r²SCAN+rVV10//rev-vdW-DF2 run on SiH2Cl2(ads) → SiH2Cl(ads) + Cl(ads) on C54 TiSi2(111) (Si termination, N(CH3)2 precoverage 3.7 nm⁻²), in-plane cell area 1.36 nm² (remark: the same calculation in rev-vdW-DF2 missed its lab check on clean surfaces' barriers; the layer rearranges into a higher form than its reference, and a lower one may exist) finished: reverse activation barrier from the separately adsorbed products = 1.05 eV, energy of the transition state relative to the gas-phase reactant = 0.75 eV
RPBE//rev-vdW-DF2 run on H abstraction from CH3OH* to give CH2OH* and H* on Ru(10-15) bearing 1.8 PhEt per nm², 1.69 nm² cell, PhEt: ethylbenzene finished: reverse activation barrier from the separately adsorbed products = 1.05 eV
optB88-vdW//rev-vdW-DF2 run on surface reaction N2H4(ads) + F(ads) → NH2NH(ads) + HF(ads) on Mo(110) bearing 10.7 preadsorbed F per nm², in-plane cell area 1.12 nm² (remark: the same calculation in rev-vdW-DF2 missed its lab check on clean surfaces' barriers; an adsorbed state may be short-lived; the layer has a lower arrangement that the search missed; the layer rearranges into a higher form than its reference, and a lower one may exist) finished: reverse activation barrier from the separately adsorbed products = 0.78 eV
rev-vdW-DF2 run on reaction Al(acac)* → Al* + acac* on Al-terminated θ-CuAl2(001) precovered with 10.9 O per nm², 1.46 nm² cell, acac: acetylacetonate (remark: this method missed its lab check on clean surfaces' barriers; the surface itself rearranges; the layer has a lower arrangement that the search missed; the saddle has no imaginary mode on a rigid slab; counts from the reactant's rearranged layer; the top may be too high, as its layer is in a higher form than the reactant's; may include a further rebuilding of the surface; the barrier may be too low, as DFT didn't follow the whole path) finished: reverse activation barrier from the separately adsorbed products = 2.54 eV
rev-vdW-DF2 run on the reaction IrF* → Ir* + F* on Ir(111) precovered with 16.5 Si per nm², 1.03 nm² cell (remark: this method missed its lab check on clean surfaces' barriers; the surface itself rearranges; the layer has a lower arrangement that the search missed; the barrier may be far too high, as the path may not begin at the reactant's lowest pose; counts from the reactant's rearranged layer; the top may be too high, as its layer is in a higher form than the reactant's; the layer is metastable) finished: reverse activation barrier from the separately adsorbed products = 1.97 eV
r²SCAN+rVV10//rev-vdW-DF2 run on reaction MoO2Br2* + Si* → MoO2Br* + SiBr* on Si-terminated tetragonal MoSi2(112) precovered with 12.1 O per nm², in-plane cell area 1.24 nm² (remark: the same calculation in rev-vdW-DF2 missed its lab check on clean surfaces' barriers; the surface itself rearranges; the layer has a lower arrangement that the search missed; the barrier may be too high, as the path starts above the reactants' lowest state; the saddle has no imaginary mode on a rigid slab; the layer rearranges into a higher form than its reference, and a lower one may exist; may include a further rebuilding of the surface) finished: reverse activation barrier from the separately adsorbed products = 2.35 eV
optB88-vdW//rev-vdW-DF2 run on surface reaction SiH4(ads) + Cl(ads) → SiH3(ads) + HCl(ads) on Rh(111) bearing 4.0 preadsorbed Cl per nm², in-plane cell area 1.01 nm² (remark: the same calculation in rev-vdW-DF2 missed its lab check on clean surfaces' barriers; an adsorbed state may be short-lived; the saddle has no imaginary mode on a rigid slab; a lower path, on which other bonds change too, may exist; DFT didn't follow the whole path) finished: reverse activation barrier from the separately adsorbed products = 0.71 eV
RPBE//rev-vdW-DF2 run on reaction SiH3CH3* → CH3* + SiH3* on Si-terminated IrSi(011) (axes b < a < c) precovered with 3.2 (Cp) per nm², in-plane cell area 1.57 nm² (remark: only an estimate, as no saddle converged) finished: reverse activation barrier from the separately adsorbed products = 3.84 eV, energy of the transition state relative to the gas-phase reactant = 3.39 eV
RPBE//rev-vdW-DF2 run on reaction AlH(CH3)2* → AlH(CH3)* + CH3* on Al/Ni-terminated NiAl(110) precovered with 8.5 CO per nm², in-plane cell area 0.94 nm² (remark: the layer rearranges into a higher form than its reference, and a lower one may exist) finished: reverse activation barrier from the separately adsorbed products = 0.19 eV